DFT results

Crystal  System  Theory  Remark  O 1s core-level binding energy shift relative to the O average in the defect-free film [eV]
amorphous InGaZnO4 (cooled at 3 K/ps)  O atom (neighbours Ga at 1.88 Å (which has 4 O), Ga at 1.90 Å (5 O), In at 2.10 Å (5 O)), defect-free, quenched sample 5  r²SCAN ΔSCF  not checked against measurements; a learned potential made the glass  0.18